When a C atom (bonded to O and Co) of intact adsorbed Co(CO)3(NO) on pristine Cu(111) (coverage 1.14 per nm²) is calculated with r2SCAN on r2SCAN+rVV10 geometries, the C Bader charge (ground state) is 1.04 e, the Q_Bader of C (final state, incl. core-hole charge) is 0.40 e and the screening electrons gained by the adsorbate with the core hole (Bader count, which overstates charge transfer) is 0.91. When a C atom (bonded to 3 H and N; one of 8 alike) of intact adsorbed Sn(NMe2)4 on α-cristobalite SiO2(101) surface with 4.9 F atoms per nm² (coverage 0.61 per nm²) is calculated with r2SCAN on r2SCAN+rVV10 geometries, the C Bader charge (ground state) is 0.38 e, the Q_Bader of C (final state, incl. core-hole charge) is -0.75 e, the screening electrons gained by the adsorbate with the core hole (Bader count, which overstates charge transfer) is 0.06 and the max–min spread in initial-state C 1s chemical shifts among like atoms is 0.59 eV. When a C atom (bonded to 2 O, and to O of the surface) of intact adsorbed CO2 on aminated monoclinic HfO2(001), with 3.8 bridging NH2 and 3.8 bridging OH per nm² (coverage 0.95 per nm²) is calculated with r2SCAN on r2SCAN+rVV10 geometries (remark: the surface is metastable, as it has a lower form; at best metastable, as a reacted form is lower; less sure, as electrons probably drifted into a level that the hole pulls down), the Q_Bader of C (final state, incl. core-hole charge) is 0.95 e and the screening electrons gained by the adsorbate with the core hole (Bader count, which overstates charge transfer) is 0.67. When the complex formed by F in an interstitial position and a Ti-on-Si substitution in 4H-carborundum (P6_3mc) (4H polytype, charge +1, on the Si site with 4 C at 1.88 to 1.89 Å) is calculated with r²SCAN, the C Bader charge averaged over 3 atoms located 3.6 Å from the center of the defect is -2.72 e and the Bader partial charge q on one silicon atom lying 5.0 Å from the defect center is 2.72 e.